Computed values

When CHOH(ads) on O-precovered Ru(0001) with an O areal density of 5.9 × 10^14 cm⁻² (1.02 nm² surface supercell) is calculated with r2SCAN+rVV10//rev-vdW-DF2 (remark: the same calculation in rev-vdW-DF2 missed its lab check on clean surfaces), the energy of formation from CH₄(g), H₂O(g) and H₂(g) is 1.22 eV.
When a Si vacancy near the interface of HfO2/SiO2 on Si(110) (4.4 Å into the Si from interface 4, the lower (110) face of Si against SiO2, at a site bonded to 4 Si, Fermi level at the VBM of Si, against Si) is calculated with DFT (r2SCAN) (remark: one site in one model; not checked against measurements), the formation energy for a defect charge of +1 is 3.82 eV, the formation energy for a defect charge of -1 is 4.24 eV and the formation energy for a defect charge of -2 is 5.07 eV.
We ran r2SCAN+rVV10//rev-vdW-DF2 on SiH₃SiH₂ adsorbate on CoSi₂(111) (Si termination) precovered with diisopropyl-diazabutadiene at 0.7 nm⁻² (1.49 nm² cell, iPr-dad: 1,4-diisopropyl-1,4-diazabutadiene) (remark: the same calculation in rev-vdW-DF2 missed its lab check on clean surfaces) and found that its ΔE_form (ref. SiH₄(g) and H₂(g)) is -1.20 eV.
When CH3C(O)CHC(CH2)O adsorbed on Si-terminated IrSi(011) (axes b < a < c) precovered with 2.5 OH per nm² (1.57 nm² surface supercell) is calculated with r2SCAN+rVV10//rev-vdW-DF2 (remark: the same calculation in rev-vdW-DF2 missed its lab check on clean surfaces), the energy of formation from CH₄(g), H₂O(g) and H₂(g) is 3.87 eV and the adsorption energy difference from the bare surface (positive if weaker) is 0.13 eV.
When Cu(C₂H₅) adsorbate on Al/Cu-terminated η2-CuAl(001) slab (axes b < c < a) is calculated with RPBE//rev-vdW-DF2 (remark: the same calculation in rev-vdW-DF2 missed its lab check), the energy of formation from Cu(s), CH₄(g) and H₂(g) is 1.67 eV.
When interstitial F in amorphous In-Ga-Zn-O with an In:Ga:Zn atomic ratio of 1:1:2 (site where it relaxes to a fluoride ion in the -1 charge state, F coordinated to Zn (2.01 Å) and In (2.15 Å), Fermi level at the CBM, relative to ½F₂) is calculated with hybrid DFT (HSE06) (remark: a learned potential made the glass; not checked against measurements; one site in one model; includes a lasting rearrangement of the glass), the energy of formation for charge state -1 is -3.56 eV.
We ran hybrid DFT (HSE06) on interstitial hydrogen near the interface between amorphous Al₂O₃ and bixbyite In₂O₃(001) (2.1 Å into the bixbyite In2O3 from interface 1, bonded to 1 O at charge +1, bonded to 1 In at charge -1, Fermi level at the VBM of bixbyite In2O3, against H2 molecules) (remark: one site in one model; not converged with the cell's size; not checked against measurements) and found that its formation energy for a defect charge of -1 is 4.74 eV.
When Al adatom on Mo(110) precovered with 14.3 Al atoms per nm² (1.12 nm² surface supercell) is calculated with RPBE//rev-vdW-DF2 (remark: the same calculation in rev-vdW-DF2 missed its lab check on clean surfaces), the formation energy, Al(s) reference is 0.05 eV and the adsorption energy difference from the bare surface (positive if weaker) is 0.41 eV.
When an O vacancy near the amorphous SiO₂/β-Ga₂O₃(010) interface (5.8 Å into the amorphous SiO2 from interface 1, at a site bonded to 2 Si, Fermi level at the VBM of β-Ga2O3, against O2 molecules) is calculated with DFT (r2SCAN) (remark: one site in one model; includes a wider rearrangement of the stack; not converged with the cell's size; not checked against measurements), the formation energy for a defect charge of +2 is 2.36 eV.
When interstitial O near the interface of amorphous HfO2 on amorphous Al2O3 (3.2 Å into the amorphous HfO2 from interface 2, bonded to 1 Al + 1 Hf + 1 O at charge +2, bonded to 1 Al + 2 Hf at charge -2, Fermi level at the VBM of amorphous HfO2, against O2 molecules) is calculated with HISS (remark: one site in one model; not checked against measurements), the formation energy for a defect charge of +1 is -1.03 eV, the formation energy for a defect charge of 0 is 0.68 eV and the formation energy for a defect charge of -1 is 3.59 eV.
We ran HISS on oxygen occupying an arsenic lattice site near the interface of Al₂O₃ on As-terminated In₀.₅Ga₀.₅As(001) (7.3 Å into the In0.5Ga0.5As from interface 1, the upper As-terminated (001) face of In0.5Ga0.5As against Al2O3, at a site bonded to 2 Ga + 2 In, Fermi level at the VBM of In0.5Ga0.5As, against O2 molecules and grey As) (remark: one site in one model; not checked against measurements) and found that its formation energy for a defect charge of +1 is -0.89 eV, its formation energy for a defect charge of 0 is 0.17 eV and its formation energy for a defect charge of -1 is 0.76 eV.
When oxygen vacancy (V_O) in the vicinity of the GeO₂/Ge(110) interface (depth 2.0 Å from interface 1 into amorphous GeO₂, site bonded to 2 Ge, E_F at VBM(Ge), relative to gas-phase O₂ molecules) is calculated with DFT (r2SCAN) (remark: one site in one model; not checked against measurements), the formation energy for a defect charge of 0 is 2.85 eV.
We ran DFT (r2SCAN) on H interstitial near the Si(001) interface with Si₂N₂O (interface 1, 5.6 Å on the Si side, 2 Si coordination for charge +1, 1 Si coordination for charge -1, E_F = E_V of Si, μ referenced to H₂ molecules) (remark: one site in one model; not checked against measurements) and found that its formation energy for a defect charge of +1 is 1.01 eV and its formation energy for a defect charge of 0 is 1.64 eV.
We ran DFT (r2SCAN) on a molecule of N₂ occupying an interstice in an amorphous oxide of In and Ga in the atomic ratio 1:5 (next to a void, where at charge 0 it settles as molecular N₂, both N atoms lacking metal bonds, Fermi level at the bottom of the conduction band, N₂ gas as the reference state) (remark: a learned potential made the glass; not checked against measurements; without dispersion; one site in one model; includes a lasting rearrangement of the glass) and found that its energy of formation for charge state 0 is 0.48 eV.
We ran hybrid DFT (HSE06) on Ti_In near the a-HfO₂/a-In₃GaZn₂O₈ interface (0.9 Å into the amorphous In3GaZn2O8 from interface 2, at a site bonded to 6 O, Fermi level at the VBM of amorphous In3GaZn2O8, against hcp Ti and tetragonal In) (remark: one site in one model; a hybrid's energy for a metal is a doubtful reference; not checked against measurements) and found that its formation energy for a defect charge of +1 is -6.62 eV and its formation energy for a defect charge of 0 is -3.46 eV.
When surface-bound CH₃CHCH₃ on aluminum-terminated Ni₂Al₃(101̄1) is calculated with r2SCAN+rVV10//rev-vdW-DF2 (remark: the same calculation in rev-vdW-DF2 missed its lab check), the ΔE_form (ref. CH₄(g) and H₂(g)) is 1.22 eV.
When adsorbed Zr(CH₃NCH₂) on the Al-terminated ZrAl₃(110) slab in the D0₂₃ structure is calculated with rev-vdW-DF2 (remark: this method missed its lab check), the energy of formation from Zr(s), CH₄(g), NH₃(g) and H₂(g) is 1.35 eV.
We ran rev-vdW-DF2 on Ir(CH₂CHCH₂) on the Al/Ir-terminated (110) surface of IrAl at an initial AlCl coverage of 5.9 nm⁻² (1.02 nm² surface supercell) (remark: this method missed its lab check on clean surfaces; an adsorbed state may be short-lived) and found that its energy of formation from Ir(s), CH₄(g) and H₂(g) is 1.66 eV and its adsorption energy difference from the bare surface (positive if weaker) is -1.41 eV.
We ran r2SCAN+rVV10//rev-vdW-DF2 on Al(dmap)(CH3) adsorbed on Al-terminated NiAl(100) (dmap: 1-dimethylamino-2-propoxide) (remark: the same calculation in rev-vdW-DF2 missed its lab check; some starts fell apart, so it may be short-lived) and found that its formation energy relative to Al(s), CH₄(g), H₂O(g), NH₃(g) and H₂(g) is 2.27 eV.
When adsorbed atomic H on Si-terminated, (112)-oriented tetragonal WSi₂ predosed with I to a coverage of 5.6 × 10¹⁴ atoms/cm² (1.24 nm² surface supercell) is calculated with r2SCAN+rVV10//rev-vdW-DF2 (remark: the same calculation in rev-vdW-DF2 missed its lab check on clean surfaces; the surface itself rearranges; the layer has a lower arrangement that the search missed; may include a further rebuilding of the surface), the formation energy referenced to gas-phase H₂ is -0.33 eV and the adsorption energy difference from the bare surface (positive if weaker) is 0.36 eV.
When CH₃CH₂CH₂ on the mixed aluminum/ruthenium-terminated RuAl (110) surface is calculated with r2SCAN+rVV10//rev-vdW-DF2 (remark: the same calculation in rev-vdW-DF2 missed its lab check; the slab's lower magnetic state isn't used), the ΔE_form (ref. CH₄(g) and H₂(g)) is 1.32 eV.
When SiH2CH3 adsorbed on Si-terminated MnP-type RhSi(011) (axes b < a < c) precovered with 4.4 PF3 per nm² (1.58 nm² surface supercell) is calculated with r2SCAN+rVV10//rev-vdW-DF2 (remark: the same calculation in rev-vdW-DF2 missed its lab check on clean surfaces), the energy of formation from CH₄(g), SiH₄(g) and H₂(g) is -0.44 eV and the adsorption energy difference from the bare surface (positive if weaker) is 0.70 eV.
We ran DFT (r2SCAN) on interstitial O in amorphous In-Ga-Zn-O with an In:Ga:Zn atomic ratio of 3:2:1 (at a site where it rests at charge 0 as a peroxide ion, with O bonded to Ga at 1.89 Å, Ga at 2.06 Å, and O bonded to Ga at 2.08 Å, In at 2.15 Å, In at 2.34 Å, Fermi level at the conduction band minimum, against ½O2) (remark: a learned potential made the glass; not checked against measurements, and a related check on crystals missed; a single hole may be bound too weakly; one site in one model) and found that its energy of formation for charge state -1 is 0.15 eV.
When adsorbed CH₂CH₂OH on Rh(111) with preadsorbed CH₂CHCH₂ at 3.0 per nm² (1.01 nm² surface supercell) is calculated with RPBE//rev-vdW-DF2 (remark: the same calculation in rev-vdW-DF2 missed its lab check on clean surfaces), the energy of formation from CH₄(g), H₂O(g) and H₂(g) is 3.30 eV and the adsorption energy difference from the bare surface (positive if weaker) is 0.67 eV.